Computed values

compound & case & theory & remark & result \\
\hline
indium zinc oxide (amorphous, 1 In per 1 Zn) & O atom (bonded to 2 In and 1 Zn; to 3 In and 1 Zn without the defect; 3.77 Å from the defect) at interstitial H (charge -1; as H on metal; nearest metals Zn at 1.6 Å, Zn at 1.8 Å, In at 2.6 Å, In at 2.8 Å and Zn at 3.2 Å) & LAK on r²SCAN geometries & such values missed their lab check; a learned potential made the glass; usually not the lowest form at this charge; includes a lasting rearrangement of the glass & quadrupole coupling C_Q of ¹⁷O -3.04 MHz \\
amorphous InGaZnO_x (In/Ga/Zn molar ratio 5/1/6) & O atom (bonded to 2 In and 2 Zn at 1.88 to 2.20 Å), defect-free, quenched sample 1 & r²SCAN with semicore states & such values missed their lab check; a learned potential made the glass; the sign means little, as η is near 1 & quadrupole coupling C_Q of ¹⁷O 2.00 MHz \\
amorphous InGaZnO_x (In/Ga/Zn molar ratio 2/1/1) & O atom (bonded to 1 In, 1 Ga and 2 Zn; 2.96 Å from the defect) at interstitial H (charge -1; as H on metal; nearest metals Zn at 1.7 Å, Zn at 1.7 Å, In at 2.5 Å, Ga at 3.0 Å and Zn at 3.2 Å) & r²SCAN & such values missed their lab check; a learned potential made the glass; usually not the lowest form at this charge & quadrupole coupling C_Q of ¹⁷O 3.33 MHz; field-gradient asymmetry η 0.82 \\
a-InGaZnO$_{4}$ (low density, 5.24 g/cc) & O atom (bonded to 1 In, 1 Ga and 2 Zn at 1.90 to 2.13 Å), defect-free, quenched sample 4 & LAK on r²SCAN geometries & such values missed their lab check; a learned potential made the glass & quadrupole coupling C_Q of ¹⁷O 1.49 MHz \\
amorphous InGaZnO_x (In/Ga/Zn molar ratio 4/1/1) & O atom (bonded to 3 In and 1 Zn; 3.34 Å from the defect) at interstitial H (charge +1; as a hydroxyl; nearest metals In at 2.5 Å, In at 2.6 Å, In at 2.8 Å, Ga at 3.1 Å and In at 3.1 Å) & LAK on r²SCAN geometries & such values missed their lab check; a learned potential made the glass & quadrupole coupling C_Q of ¹⁷O 2.74 MHz \\
indium gallium oxide (amorphous, 2 In per 1 Ga) & O atom (bonded to 2 In and 1 Ga; 2.65 Å from the defect) at an O vacancy holding one H (charge +1; as H on metal; the missing O was bonded to 3 In and 1 Ga; nearest metals In at 2.1 Å, Ga at 2.1 Å, In at 2.4 Å, In at 2.6 Å and In at 3.3 Å) & HSE06 on r²SCAN geometries & such values missed their lab check; a learned potential made the glass & quadrupole coupling C_Q of ¹⁷O 3.70 MHz \\
amorphous InGaZnO_x (In/Ga/Zn molar ratio 1/3/6) & O atom (bonded to 1 Ga and 2 Zn; 3.06 Å from the defect) at an O vacancy holding one H (charge +1; as H on metal; the missing O was bonded to 1 In, 2 Ga and 1 Zn; nearest metals Ga at 1.8 Å, Zn at 1.9 Å, In at 2.6 Å, Ga at 2.9 Å and Ga at 3.3 Å) & LAK on r²SCAN geometries & such values missed their lab check; a learned potential made the glass; includes a lasting rearrangement of the glass & quadrupole coupling C_Q of ¹⁷O 4.70 MHz \\
gallium zinc oxide (amorphous, 1 Ga per 2 Zn) & O atom (bonded to 4 Zn at 1.93 to 2.08 Å), defect-free, quenched sample 1 & HSE06 on r²SCAN geometries & such values missed their lab check; a learned potential made the glass; the sign means little, as η is near 1 & quadrupole coupling C_Q of ¹⁷O 2.14 MHz \\
amorphous InGaZnO_x (In/Ga/Zn molar ratio 3/1/2) & O atom (bonded to 2 Ga and 1 Zn; 2.55 Å from the defect) at an O vacancy holding two H (charge +2; as one H on metal and a hydroxyl; the missing O was bonded to 2 In and 1 Ga; nearest metals In at 2.1 Å, In at 2.4 Å, Ga at 2.4 Å, Ga at 3.2 Å and Zn at 3.5 Å) & r²SCAN & such values missed their lab check; a learned potential made the glass & quadrupole coupling C_Q of ¹⁷O 5.14 MHz; field-gradient asymmetry η 0.43 \\
non-crystalline In$_{2}$O$_{3}$ & O atom (of a hydroxyl; neighbours In at 2.20 Å (which has 6 O), In at 2.21 Å (5 O), In at 2.36 Å (5 O); H at 0.989 Å; 0.99 Å from the defect) at interstitial H (charge -1; as a hydroxyl; nearest metals In at 2.2 Å, In at 2.4 Å, In at 2.5 Å, In at 3.0 Å and In at 3.4 Å) & r²SCAN & such values missed their lab check; a learned potential made the glass; it may ionize in a larger cell; metals trap two of the electrons, and in HSE06 such forms are almost never as stable as charge +1 & quadrupole coupling C_Q of ¹⁷O -4.53 MHz; field-gradient asymmetry η 0.45 \\
amorphous In-Ga-Zn oxide (In:Ga:Zn = 10:1:1) & O atom (bonded to 2 In and 1 Ga; 3.21 Å from the defect) at an O vacancy (charge 0; the missing O was bonded to 3 In; nearest metals In at 2.0 Å, In at 2.1 Å, In at 2.3 Å, In at 2.9 Å and Zn at 3.2 Å) & r²SCAN & such values missed their lab check; a learned potential made the glass; it may ionize in a larger cell; the sign means little, as η is near 1 & quadrupole coupling C_Q of ¹⁷O -4.40 MHz; field-gradient asymmetry η 0.97 \\
gallium zinc oxide (amorphous, 5 Ga per 1 Zn) & O atom (bonded to 2 Ga and 1 Zn; 2.71 Å from the defect) at interstitial H (charge -1; as H on metal; nearest metals Ga at 1.5 Å, Ga at 1.8 Å, Ga at 3.0 Å, Ga at 3.1 Å and Ga at 3.2 Å) & LAK on r²SCAN geometries & such values missed their lab check; a learned potential made the glass; usually not the lowest form at this charge & quadrupole coupling C_Q of ¹⁷O 4.63 MHz \\
amorphous InGaZnO_x (In/Ga/Zn molar ratio 1/2/1) & O atom (bonded to 1 In, 1 Ga and 2 Zn; 2.80 Å from the defect) at an O vacancy holding one H (charge -1; as H on metal; the missing O was bonded to 1 In, 1 Ga and 1 Zn; nearest metals In at 2.0 Å, Zn at 2.1 Å, Ga at 2.6 Å, Ga at 3.2 Å and Zn at 3.5 Å) & LAK on r²SCAN geometries & such values missed their lab check; a learned potential made the glass; metals trap two of the electrons, and in HSE06 such forms are almost never as stable as charge +1; includes a lasting rearrangement of the glass & quadrupole coupling C_Q of ¹⁷O 3.20 MHz \\
amorphous In-Ga-Zn oxide (In:Ga:Zn = 1:1:2) & O atom (bonded to 3 In and 1 Zn; 3.55 Å from the defect) at interstitial H (charge -1; as a hydroxyl; nearest metals Zn at 2.3 Å, In at 2.5 Å, In at 2.8 Å, Zn at 2.8 Å and Ga at 3.1 Å) & LAK on r²SCAN geometries & such values missed their lab check; a learned potential made the glass; it may ionize in a larger cell; metals trap two of the electrons, and in HSE06 such forms are almost never as stable as charge +1; includes a lasting rearrangement of the glass & quadrupole coupling C_Q of ¹⁷O 2.55 MHz \\
amorphous Ga-Zn oxide (Ga:Zn = 1:1) & O atom (bonded to 2 Ga and 1 Zn; 2.99 Å from the defect) at interstitial H (charge -1; as a hydroxyl; nearest metals Ga at 2.5 Å, Ga at 2.5 Å, Zn at 2.5 Å, Zn at 2.6 Å and Zn at 2.8 Å) & HSE06 on r²SCAN geometries & such values missed their lab check; a learned potential made the glass; metals trap two of the electrons, and in HSE06 such forms are almost never as stable as charge +1 & quadrupole coupling C_Q of ¹⁷O 6.54 MHz \\
indium zinc oxide (amorphous, 1 In per 3 Zn) & O atom (bonded to 3 In and 1 Zn at 2.06 to 2.25 Å), defect-free, quenched sample 4 & r²SCAN with semicore states & such values missed their lab check; a learned potential made the glass & quadrupole coupling C_Q of ¹⁷O 3.41 MHz \\
amorphous InGaZnO_x (In/Ga/Zn molar ratio 2/1/2) & O atom (neighbours Ga at 1.88 Å (which has 4 O), Zn at 2.07 Å (4 O), In at 2.25 Å (6 O), In at 2.37 Å (5 O); 2.31 Å from the defect) at an O vacancy (charge +2; the missing O was bonded to 2 In and 1 Zn; nearest metals In at 2.1 Å, In at 2.4 Å, Zn at 2.7 Å, Ga at 3.1 Å and Zn at 3.4 Å) & r²SCAN & such values missed their lab check; a learned potential made the glass & quadrupole coupling C_Q of ¹⁷O 3.14 MHz; field-gradient asymmetry η 0.29 \\
indium zinc oxide (amorphous, 1 In per 2 Zn) & O atom (bonded to 1 In and 2 Zn; 3.97 Å from the defect) at an O vacancy holding one H (charge -1; as H on metal; the missing O was bonded to 1 In and 2 Zn; nearest metals Zn at 1.8 Å, Zn at 2.0 Å, In at 2.2 Å, In at 3.2 Å and Zn at 3.3 Å) & HSE06 on r²SCAN geometries & such values missed their lab check; a learned potential made the glass; it may ionize in a larger cell; metals trap two of the electrons, and in HSE06 such forms are almost never as stable as charge +1 & quadrupole coupling C_Q of ¹⁷O 4.47 MHz \\
amorphous In-Ga-Zn oxide (In:Ga:Zn = 2:2:1) & O atom (bonded to 2 In and 2 Ga at 1.91 to 2.26 Å), defect-free, quenched sample 3 & r²SCAN with semicore states & such values missed their lab check; a learned potential made the glass & quadrupole coupling C_Q of ¹⁷O -2.41 MHz \\
amorphous InGaZnO_x (In/Ga/Zn molar ratio 1/3/2) & O atom (neighbours Ga at 1.85 Å (which has 4 O), Ga at 1.86 Å (4 O), Zn at 2.22 Å (4 O), Zn at 2.24 Å (4 O); 2.52 Å from the defect) at an O vacancy holding one H (charge +1; as H on metal; the missing O was bonded to 1 Ga and 3 Zn; nearest metals Ga at 1.7 Å, Zn at 2.1 Å, Zn at 2.1 Å, Zn at 2.3 Å and Ga at 3.0 Å) & HSE06 on r²SCAN geometries & such values missed their lab check; a learned potential made the glass & quadrupole coupling C_Q of ¹⁷O 3.68 MHz; field-gradient asymmetry η 0.76 \\
amorphous InGaZnO_x (In/Ga/Zn molar ratio 1/4/1) & O atom (bonded to 2 Ga and 2 Zn; 2.60 Å from the defect) at an O vacancy (charge 0; the missing O was bonded to 3 Ga; nearest metals Ga at 1.5 Å, Ga at 1.7 Å, Ga at 2.3 Å, Ga at 3.1 Å and Zn at 3.1 Å) & LAK on r²SCAN geometries & such values missed their lab check; a learned potential made the glass & quadrupole coupling C_Q of ¹⁷O 3.08 MHz \\
amorphous In-Ga-Zn oxide (In:Ga:Zn = 5:1:3) & O atom (bonded to 3 In and 2 Zn at 2.04 to 2.56 Å), defect-free, quenched sample 2 & r²SCAN with semicore states & such values missed their lab check; a learned potential made the glass & quadrupole coupling C_Q of ¹⁷O 0.90 MHz \\
gallium zinc oxide (amorphous, 2 Ga per 1 Zn) & O atom (bonded to 1 Ga and 2 Zn; 3.62 Å from the defect) at interstitial H (charge -1; as H on metal; nearest metals Ga at 1.7 Å, Ga at 1.8 Å, Ga at 3.2 Å, Ga at 3.3 Å and Ga at 3.6 Å) & LAK on r²SCAN geometries & such values missed their lab check; a learned potential made the glass; usually not the lowest form at this charge; includes a lasting rearrangement of the glass & quadrupole coupling C_Q of ¹⁷O 4.57 MHz \\
indium gallium oxide (amorphous, 1 In per 1 Ga) & O atom (bonded to 2 In and 1 Ga; to 3 In and 1 Ga without the defect; 3.92 Å from the defect) at an O vacancy (charge +2; the missing O was bonded to 4 In; nearest metals In at 2.1 Å, In at 2.2 Å, In at 2.5 Å, In at 2.7 Å and Ga at 3.7 Å) & r²SCAN & such values missed their lab check; a learned potential made the glass & quadrupole coupling C_Q of ¹⁷O 3.64 MHz; field-gradient asymmetry η 0.77 \\
indium gallium oxide (amorphous, 3 In per 1 Ga) & O atom (bonded to 4 In at 2.03 to 2.19 Å), defect-free, quenched sample 2 & LAK on r²SCAN geometries & such values missed their lab check; a learned potential made the glass & quadrupole coupling C_Q of ¹⁷O 1.81 MHz \\